First-principles data

## Li2GdBiI6 (P21/m, No. 11)
r2SCAN+D4 results
theoretical density: 5.13 g/cc
energy above the convex hull of competing phases: 51 meV per atom
electronic DOS g(EF): 0.00 per eV per atom

## pentlandite-type Co8FeS8
r2SCAN results
theoretical density: 5.72 g/cc
cohesive energy Ec: 4.31 eV/atom
electronic DOS g(EF): 0.34 per eV per atom

## La2NiAu (Amm2, No. 38)
r2SCAN results
theoretical density: 8.67 g/cc
energy above the convex hull of competing phases: 40 meV per atom
cohesive energy Ec: 4.53 eV/atom
electronic DOS g(EF): 0.96 per eV per atom

## KNa2Ag2F5 (R3m, No. 160)
r2SCAN+U results
theoretical density: 4.62 g/cc